Computed values

Crystal & Space group & System & Theory & Remark & Result \\
\hline
BaSrV4N8 & P-31m & - & hybrid DFT (HSE06) & - & calculated band gap 2.27 eV \\
monoclinic Zr₅KS₈ & C2/m, No. 12 & - & DFT (r2SCAN) & - & width of the hyperbolic range of photon energy 0.00 eV; chroma C* 16; lightness L* 47.7; redness a* 7; yellowness b* -14; least plasma energy over polarisations 0.97 eV \\
orthorhombic Li₂OHI & Pnma, No. 62 & - & r2SCAN+rVV10 & - & formation energy -1.56 eV per atom \\
rhombohedral In₂Mg₃S₆(112̄0) & R3, No. 146 & - & r2SCAN+rVV10 & - & surface energy 0.64 J/m² \\
monoclinic InHg₂CuSe₄ & Cm, No. 8 & - & Boltzmann equation in the hybrid HSE06 & k-mesh untested & ratio of the best direction's lattice thermal conductivity to the worst's at 300 K by the Boltzmann equation in HSE06 1.40; lattice thermal conductivity in its worst direction at 300 K by the Boltzmann equation in HSE06 0.72 W/(m K); mean lattice thermal conductivity at 300 K by the Boltzmann equation in HSE06 0.86 W/(m K) \\
orthorhombic CuGeAsTe & I2₁2₁2₁, No. 24 & - & r2SCAN+rVV10 & - & bulk modulus 66 GPa \\
Zr3N & R-3c & (01-12) surface & DFT (r2SCAN) & - & surface energy 1.95 J/m² \\
hexagonal Cu₃Pt₂Tb & P6/mmm, No. 191 & - & DFT (r2SCAN) & - & volume 15.9 Å³ per atom \\
orthorhombic Bi₂Ag₄O₅ & Pnna, No. 52 & - & r2SCAN, from the elastic constants & - & longitudinal sound speed of a polycrystal 2.79 km/s; shear sound speed of a polycrystal 1.47 km/s; Debye temperature from the elastic constants 189 K \\
orthorhombic MoHfN₂ & Pnma, No. 62 & - & DFT (r2SCAN) & without scattering by electrons; metallic, and in good metals electrons carry most of the heat; the lattice part leaves out scattering by electrons, so may be too high & lattice thermal conductivity along a at 300 K by the Boltzmann equation in r2SCAN 9.59 W/(m K); lattice thermal conductivity along b at 300 K by the Boltzmann equation in r2SCAN 22.12 W/(m K); lattice thermal conductivity along c at 300 K by the Boltzmann equation in r2SCAN 9.82 W/(m K); mean lattice thermal conductivity with one isotope of each element at 300 K by the Boltzmann equation in r2SCAN 14.72 W/(m K); lattice thermal conductivity in its best direction at 300 K by the Boltzmann equation in r2SCAN 22.12 W/(m K) \\
Ca2AuZn3 & Cm & - & DFT (r2SCAN) & - & volume 20.9 Å³ per atom \\
orthorhombic AuPd₄ & Immm, No. 71 & - & DFT (r2SCAN) & - & volume 15.5 Å³ per atom \\